the reaction Si2Cl6* → SiCl2SiCl3* + Cl* on C54-TiSi2(131) was studied in non-spin-polarized r2SCAN+rVV10//rev-vdW-DF2 (remark: the same calculation in rev-vdW-DF2 missed its lab check; these minima needn't be the lowest), where its forward barrier from the local minimum just before the transition state equals 0.146 eV and its reverse barrier from the local minimum just after the transition state equals 1.421 eV.